## interstitial O₂ molecule in InGaZnO₄ (amorphous, low density, 5.53 g/cm³), at a void-edge site hosting molecular O₂ (S = 1) at q = 0, neither O coordinated to a metal
r²SCAN results
remark: a learned potential made the glass; not checked against measurements, and a related check on crystals missed; one site in one model
(-2/0) CTL below the CBM: 0.43 eV

## fcc Ir(111) / Pd3Si-terminated Fe2P-type Pd2Si(0001) junction, from bottom to top, interface supercell of 16:3 surface cells, strain no more than 1.5%, close-packed rows 21° off those of the crystal before
PBEsol + Landauer transport results
remark: the same calculation in r2SCAN missed its lab check on sharp joins of pure metals; an idealized interface
RA: 2.65 fΩ m²
mean probability of electron backscattering into the lower Ir for incidence from that side: 86.5 %
mean interface reflection probability for electrons from the upper Pd₂Si: 47.4 %
Landauer conductance per unit cross-sectional area: 0.2523 ×10¹⁵ S/m²

## gaseous BMe(AsH3), name: (arsine)(methyl)boron
ωB97X-D3(BJ) results
remark: a ground state's spin is unsure
ZPVE: 1.642 eV

## amorphous Si3N4 with 4.3 NH2 and 4.3 NH per nm², bis(ethylcyclopentadienyl)ruthenium adsorbed on a full inhibitor layer of methanesulfonic acid (bound by MeSO3H + NH2* → CH3SO3* + NH3; 3.4 per nm²), 1.16 nm² cell
ωB97M-V//r2SCAN+rVV10 results
remark: not checked against measurements; one patch of a glass that a learned potential made; the slab has a lower form
E_ads of the molecule (negative = bound): -0.89 eV

## B1-phase GaN with Nd occupying 4.17% of cation sites, fully relaxed, single Ga₄₆Nd₂N₄₈ SQS
HSE06 on r2SCAN+rVV10 geometries results
remark: the same calculation in r2SCAN+rVV10 missed its lab check
ΔE relative to wurtzite: 910.5 meV per formula unit

## an SnS-type monolayer of GeSe, at +4% strain along the zigzag axis with the other axis held, uniform polarization reversal at fixed lattice
r²SCAN results
remark: not checked against measurements
switching barrier Eb: 451.59 meV per 4-atom cell

## RhNb (Pmma, No. 51), r²SCAN geometry, b < c < a setting
r2SCAN+SOC results
Fermi velocity averaged over the Fermi surface: 4.89 ×10⁵ m/s

## a single Rh adatom on two layers of pseudomorphic Rh on Ru(0001)
r2SCAN+rVV10 results
remark: this method missed its lab check on metal adatoms; the program warned about an electronic state; functionals disagree on its spin; the slab's magnetism may be an artefact; the added element's arrangement is assumed
Eb of the adatom relative to the free atom (negative = bound): -4.387 eV

## reaction YCl₃(g) + Si₂H₆(g) → Y(SiH₃)Cl₂(g) + SiH₃Cl(g)
transition-state theory with Eckart tunneling on CCSD(T)//ωB97X-D3(BJ) results
remark: not checked against measurements; its basis overbinds saddles with such heavy atoms, so the barrier is probably too low
log₁₀[k∞(100 °C)/(cm³ molec⁻¹ s⁻¹)]: -28.9
log₁₀[k∞(200 °C)/(cm³ molec⁻¹ s⁻¹)]: -25.7
log₁₀[k∞(300 °C)/(cm³ molec⁻¹ s⁻¹)]: -23.7
log₁₀[k∞(400 °C)/(cm³ molec⁻¹ s⁻¹)]: -22.2

## monoclinic ZrO₂, zirconium-site tungsten (WZr), M_tot = 0 μ_B at q = +2, M_tot = 1 μ_B at q = +1
HSE06 results
remark: the host also self-traps holes; such energies were too low in their lab check
vertical emission energy for radiative capture of a hole by the defect in charge state +1: 2.06 eV
vertical absorption energy for exciting a valence band electron to the defect at charge +2: 3.88 eV

## F interstitial in 10:1:1 (In:Ga:Zn) amorphous In-Ga-Zn oxide, site of a twofold-coordinated fluoride anion at charge -1, F–In distances of 2.07 and 2.21 Å, Fermi energy at the conduction band edge, with respect to ½F₂
HISS results
remark: a learned potential made the glass; not checked against measurements; one site in one model
E^f (q = -1): -3.78 eV

## Y3WB7 (Cmcm), r2SCAN structure, axes a < c < b
PBEsol + Boltzmann transport with a constant mean free path results
remark: the same calculation in r2SCAN missed its lab check
ordinary RH at 295 K (H ∥ a, low-field limit, negative if electron-like): -19.5 ×10⁻¹⁰ m³/C
ordinary RH at 295 K (H ∥ b, low-field limit, negative if electron-like): -35.9 ×10⁻¹⁰ m³/C
low-field ordinary Hall coefficient RH at 295 K for B ∥ c: 0.118 ×10⁻¹⁰ m³/C
ordinary RH at 295 K (low-field limit, directional average, negative if electron-like): -18.4 ×10⁻¹⁰ m³/C

## monoclinic (P21/c) Hf0.5Zr0.5O2 with Dy on 18.8% of the cation sites and compensating vacancies on 4.69% of the O sites, stress-free, one quasi-random Hf13Zr13Dy6O61 cell
PBEsol results
remark: not checked against measurements
shortest pseudocubic lattice parameter: 5.187 Å
middle pseudocubic lattice parameter: 5.216 Å
longest pseudocubic lattice constant: 5.326 Å

## surface reaction SiBrCl₃(a) → SiCl₃(a) + Br(a) on the Si termination of TiSi(210) (unit cell axes b < c < a)
rev-vdW-DF2 results
remark: this method missed its lab check
Ea from the adsorbed reactant: 0.29 eV
saddle-point energy with respect to the gaseous reactant: -0.38 eV

## single Pt atom on freestanding 1H-phase MoSe₂ monolayer with two Se vacancies on opposite faces at nearest sites
RPBE on r2SCAN+rVV10 geometries results
remark: the same calculation in r2SCAN+rVV10 missed its lab check
binding energy at the global-minimum site with respect to the free atom, positive if bound: 4.35 eV
relative energy of the deepest site (zero: adatom on pristine sheet): -2.31 eV

## the gas-phase dissociative electron attachment e⁻ + WOCl4(OH2) → WOCl3(OH2) + Cl⁻
PBE0-D3(BJ)//ωB97X-D3(BJ) results
remark: not checked against measurements
thermodynamic threshold energy at 0 K: -0.90 eV

## an isolated pair of neutral C and Ir atoms, lowest electronic state found, relative to the separate atoms
scalar-relativistic LDA results
remark: not checked against measurements; lacks spin-orbit coupling, which matters here
interatomic potential at 1.4 Å: -6.805 eV

## (010) YF₃ surface, reaction YH* + 2 F* → Y vacancy + YHF2(g) at a top Y atom (originally bonded to 8 F), in-plane supercell area: 1.66 nm2
RPBE//r2SCAN+rVV10 results
remark: not checked against measurements
desorption energy (E_des) of the etch product: 3.61 eV

## amorphous indium zinc oxide (In:Zn = 5:1 in atomic ratio) with interstitial fluorine, q = -1, fluoride, d(F–In) = 2.18 Å, 2.21 Å, 2.23 Å
r²SCAN results
remark: a learned potential made the glass
harmonic wavenumber of the highest localised defect vibration (host immobilised): 401 cm^-1
q_Bader of that F: -0.80 e

## Mo(110) surface with a 1/2 ML (2×1) oxygen overlayer in threefold sites, surface Mo atom (bonded to O and 10 Mo, and to O of the adsorbate; 1.1 Å below the adsorbate-free surface's top heavy atom; one of 2 alike) beside intact adsorbed MoO2Cl2, θ = 0.89 nm⁻²
r2SCAN on r2SCAN+rVV10 geometries results
remark: partly dissociated, with a bond stretched by over 18%
net Bader charge of the molybdenum atom in the ground state: 0.58 e
Bader charge on Mo in the core-hole state, including the charge of the hole: 0.14 e
range (max − min) of Mo 3d5/2 shifts over like atoms in the initial-state approximation: 0.05 eV

## SiHCl₃ on the 2×1 Si(100) surface, each dimer half NH₂- and half H-terminated, with the NH₂ ends all on one side of the row, molecular adsorbate, areal density 0.85 nm⁻²
r2SCAN+rVV10 results
remark: not checked against measurements; distant slab atoms move, so it may depend on the cell's size
adsorption energy (negative if bound): -0.46 eV

## hydroxylated α-cristobalite SiO₂(101) with 4.9 single silanols per nm², reaction O-HfCl3* + H2O → O-HfCl2(OH)* + HCl (co-reactant's ligand exchange; following O-H* + HfCl4 → O-HfCl3* + HCl; the grafted Hf is bonded to one O and one OH of the surface), 1.63 nm² simulation cell
r2SCAN+rVV10 results
Bader charge of the reacting Hf atom at the transition state: 2.61 e
Bader charge of the reacting Cl atom at the transition state: -0.34 e
Bader charge of the reacting O atom at the transition state: -1.28 e
Bader charge of the reacting H atom at the transition state: 0.36 e

## (110) ZnF₂ surface, reaction Zn* + CO(g) → Zn(CO)* at a top Zn atom (originally bonded to 5 F), in-plane supercell area: 1.65 nm2
HSE06-D3(BJ)//r2SCAN+rVV10 results
remark: not checked against measurements
reaction energy of the ligand's uptake: -0.56 eV

## the aqueous cleavage of the Ge-H bond of GeH(SiH3)F-H (a cluster model of SiGe) by HF2⁻, 3 further explicit waters, etchant at 1 mol/L, associative path
r2SCAN-D4/SMD//B3LYP-D4 results
remark: this method missed its lab check; the change with temperature is unreliable; ωB97M-V's barriers for Ge and SiGe are far above those from measured etch rates
log₁₀(k_TST/s⁻¹) per bond (80 °C, [etchant] = 1 M): -3.1